r²SCAN+rVV10 gives a surface Si atom (bonded to 4 N; 2.6 Å below the surface's top heavy atom; one of 12 alike) of amorphous Si3N4 (NH2: 4.3 nm⁻², NH: 4.3 nm⁻²) (remark: one small patch, and a learned potential made the glass; the surface is metastable, as it has a lower form) a length of the shortest silicon–nitrogen bond of 1.71 Å and a longest Si–N bond of 1.78 Å.